compound; symmetry; case; functional; result
SnZnO2; P-1, #2; neutral Zn vacancy defect (site 1 of 2), 32-atom cell, μ_i = μ_i(pure element); HSE; energy of formation 2.1 eV
BeZn3Te4; I-42m; (100) surface, 14.9 Å film; HISS; calculated VBM–CBM gap 2.0 eV